{"formula": "β-Si3N4", "sg": "No. 176", "case": "Ge on the Si site (GeSi), net spin 1 μB at charge -1 and 0 μB at charge -2", "xc": "HSE06 hybrid DFT", "remark": "one charge is never the lowest (negative U); it has rearranged away from the named sites; one vibration describes it poorly; such barriers missed their lab check, and real ones can be far lower", "classical electron-capture energy barrier from the crossing of the configuration-coordinate curves, initial charge -1 [eV]": 0.65, "activation barrier for capture of an electron at charge -1, Marcus model [eV]": 0.01}
{"formula": "monoclinic HfO2", "sg": "P21/c", "case": "interstitial H next to interstitial H, net spin 1 μB at charge +1 and 0 μB at charge 0, in a metastable form at charge 0", "xc": "HISS", "remark": "one charge is never the lowest (negative U); a lower electronic state was found; such barriers missed their lab check, and real ones can be far lower", "classical electron-capture energy barrier from the crossing of the configuration-coordinate curves, initial charge +1 [eV]": 0.05, "activation barrier for capture of an electron at charge +1, Marcus model [eV]": 0.06}